Calculated properties

CuIn4AlSe8 (P-42m) by DD-r²SCANH => calculated bandgap energy 1.44 eV
rhombohedral Bi<sub>2</sub>NaO<sub>6</sub>Ta (R3), -3% biaxial strain parallel to (10-10) by mBEEF => calculated bandgap energy 3.32 eV
tetragonal InN<sub>2</sub>Sc (P4/nmm), -0.75% biaxial strain parallel to (001) by SCAN => calculated bandgap energy 0.84 eV
trigonal Cu<sub>2</sub>Ga<sub>2</sub>S<sub>5</sub> (P-3m1) by v2-sregTM => calculated bandgap energy 0.00 eV
NiAu (P4/nmm), at 6 GPa by rMS-RPBEl => calculated bandgap energy 0.00 eV
Hg5S2Se2Te (R3m) by r²SCAN+rVV10 => calculated bandgap energy 0.00 eV
Sr2ThLi2Se5 (C2/m), on the lattice of Sr2ThLi2S5 by DD-RSH-CAM => calculated bandgap energy 1.89 eV
rhombohedral Al<sub>2</sub>PSb (R3m), pressure: 1 GPa by SOGGA11-X => calculated bandgap energy 2.75 eV
orthorhombic SrO<sub>2</sub> (strontium peroxide) (Immm), +1% axial strain in the [100] direction by DFT-PBEsol => calculated bandgap energy 2.06 eV
tetragonal MgIn<sub>2</sub>Se<sub>4</sub> (magnesium indium selenide) (I-42m) by evGW0@r²SCAN => calculated bandgap energy 2.32 eV
CdAlSbSe (R3m), -3% biaxial strain in the (0001) plane by GW (G0W0@HSE06) => calculated bandgap energy 1.48 eV
Cs2AuCdI (P4/nmm), at 4 GPa by DFT-r2SCAN => calculated bandgap energy 0.00 eV
KIrF6 (R-3m) by WC => calculated bandgap energy 0.00 eV
orthorhombic GeSi (Imm2), -2.4% biaxial strain parallel to (001) by GW (G0W0@r²SCAN) => calculated bandgap energy 0.50 eV [experiment: Si0.5Ge0.5 (alloy, amorphous): optical gap = 1.43 eV (film, hydrogenated a-Si,Ge:H, about 50 at.% Ge, magnetron sputtered, Tauc plot)]
rhombohedral BeCd<sub>3</sub>S<sub>3</sub>Te (R3m), in the unit cell of BeHg<sub>3</sub>TeS<sub>3</sub> by evGW0@r²SCAN => calculated bandgap energy 2.23 eV
tetragonal CuO<sub>2</sub>Sr (P4/mmm), in the unit cell of SrAgO<sub>2</sub> by PBEsol+DMFT => calculated bandgap energy 0.00 eV [experiment: unstrained CuO2Sr (phase not stated): optical gap = 1.8 eV (charge-transfer gap)]